crystal & symmetry & system & method & result \\
\hline
CdAlSbTe & R3m & temperature: 300, carriers: holes, doping: 19 & DFT-r2SCAN & thermoelectric power factor (PF) anisotropy ratio, best/worst axis, with hole doping optimized for the best axis (AMSET, T = 300 K) 2.2; peak p-type ZT at 300 K with an assumed lattice thermal conductivity 0.54 \\
CaCu2O4 & I41/a & temperature: 300, carriers: holes, doping: 19 & r2SCAN+U & thermoelectric power factor (PF) anisotropy ratio, best/worst axis, with hole doping optimized for the best axis (AMSET, T = 300 K) 1.7; peak p-type ZT at 300 K with an assumed lattice thermal conductivity 0.22; DP constant for holes 0.9 eV; AMSET input high-frequency relative permittivity 7.9; static dielectric constant ε$_s$ (AMSET input) 11.4 \\
titanium niobium oxide TiNb$_3$O$_6$ & R$\bar{3}$ & temperature: 300, carriers: holes, doping: 19 & DFT-r2SCAN & thermoelectric power factor (PF) anisotropy ratio, best/worst axis, with hole doping optimized for the best axis (AMSET, T = 300 K) 8.8; peak p-type ZT at 300 K with an assumed lattice thermal conductivity 0.36; DP constant for holes 1.7 eV; AMSET input high-frequency relative permittivity 9.4; static dielectric constant ε$_s$ (AMSET input) 22.3; effective polar optical phonon energy ħω_po 60 meV \\
ScAlCO & P6$_3$mc & temperature: 300, carriers: holes, doping: 19 & DFT-r2SCAN & thermoelectric power factor (PF) anisotropy ratio, best/worst axis, with hole doping optimized for the best axis (AMSET, T = 300 K) 7.4; peak p-type ZT at 300 K with an assumed lattice thermal conductivity 0.59; DP constant for holes 3.6 eV; AMSET input high-frequency relative permittivity 7.0; static dielectric constant ε$_s$ (AMSET input) 19.2 \\